Simulation summary

With r2SCAN + Boltzmann transport with a constant mean free path, we obtain for Y5Al3C4 (space group P4/mbm) (r2SCAN structure) (remark: not checked against measurements) an orbital contribution to the transverse MR ratio (3-axis avg., B·λ = 100 T·nm) of 1.4 %, an orbital contribution to the transverse MR ratio (3-axis avg., B·λ = 1000 T·nm) of 39 %, a longitudinal orbital magnetoresistance Δρ/ρ at Bℓ = 100 T nm, averaged over three axes of 0.41 % and a longitudinal orbital magnetoresistance Δρ/ρ at Bℓ = 1000 T nm, averaged over three axes of 8.0 %. With optB88-vdW//rev-vdW-DF2, we obtain for Ru–C₂H₄ bond cleavage in adsorbed Ru(C₂H₄), giving Ru* + C₂H₄*, on Ru(0001) (remark: the same calculation in rev-vdW-DF2 missed its lab check) an E_TS − E_IS, with the adsorbed reactant as initial state of 0.51 eV. Calculations on an inhibitor layer of 1,2,4-triazole (bound by triazole → C2H2N3* + ½ H2) on clean TiN(100) (inhibitor coverage 0.6 nm⁻² (molecules), 1.78 nm² cell) with r2SCAN+rVV10 yield a van der Waals surface coverage of 0.10, a largest opening diameter of 12.7 angstrom and a mean z_top of the molecules above the surface of 4.2 angstrom. With r2SCAN+rVV10 on rescaled rev-vdW-DF2 geometries, we obtain for the Si-terminated Mo₃Si(110) surface with one Si atom at 3.2 Å depth replaced by Ni (remark: the same calculation in rev-vdW-DF2 missed its lab check on pure metals) a Ni-for-Si replacement energy (reference states: ferromagnetic solid for Ni, elemental solid for Si) of 1.24 eV. With r2SCAN ΔSCF on r2SCAN+rVV10 geometries, we obtain for a Si atom (in C3H9Si; bonded to 3 C, and to O of the surface) of the adsorbed product of the step O-H* + SiMe3(NMe2) → O-SiMe3* + HNMe2 on SiO₂ (amorphous, dried, strained and exposed Si, free OH: 1.4/nm²) (surface coverage 0.69 nm⁻²) (remark: not checked against measurements; one small patch, and a learned potential made the glass; the surface is metastable, as it has a lower form; the product may have lower forms) a ΔBE(Si 2p3/2) vs. Si bonded to N and 3 C in Me3SiNMe2(g) of 0.48 eV, an initial-state part of the Si 2p3/2 shift (relative to Si bonded to N and 3 C in gaseous SiMe3(NMe2)) of 0.88 eV and a final-state (screening) part of the Si 2p3/2 shift (relative to Si bonded to N and 3 C in gaseous SiMe3(NMe2)) of -0.40 eV. With CCSD(T) with measured sublimation enthalpies, we obtain for the reaction MoO2Cl2(g) + 2/3 NH3(g) → Mo(s) + 1/3 N2(g) + O2(g) + 2 HCl(g) a reaction enthalpy at 298 K of 4.72 eV. With DFT (r2SCAN), we obtain for an O atom (bonded to 2 In and 2 Zn; 2.87 Å from the defect) at an O vacancy holding two H (charge 0; as two H on metals; the missing O was bonded to 3 In; nearest metals In at 2.0 Å, In at 2.4 Å, In at 2.5 Å, In at 2.6 Å and In at 3.1 Å) in amorphous indium gallium zinc oxide with an atomic ratio of In:Ga:Zn = 5:1:6 (remark: such values missed their lab check; a learned potential made the glass; includes a lasting rearrangement of the glass) a ¹⁷O quadrupole coupling constant (C_Q) of -1.25 MHz and an asymmetry parameter of the nuclear quadrupole interaction of 0.82. Calculations on a layer of atomic F on the Al/Ir-terminated IrAl(110) surface (9.8 × 10¹⁴ F atoms/cm²) with BEEF-vdW on rescaled rev-vdW-DF2 geometries (remark: the same calculation in rev-vdW-DF2 missed its lab check on pure metals; the layer reconstructs the surface, and other reconstructions may be lower) yield a mean adsorption energy per F atom (F taken from gaseous HF minus ½ H2, negative if exothermic) of -0.80 eV.